We ran r2SCAN+rVV10 on NaH2P3O6F6 (space group P1, no. 1) and found that its E_form is -2.39 eV/atom.
When KCu4Te3S (space group R-3m) is calculated with r2SCAN, the E_form is -0.33 eV/atom.
We ran r2SCAN+rVV10 on Eu(PF6)Cl (space group P4/nmm, no. 129) and found that its E_form is -3.11 eV/atom.
We ran r2SCAN on B2C2N (space group R-3m, no. 166) and found that its E_form is -0.35 eV/atom.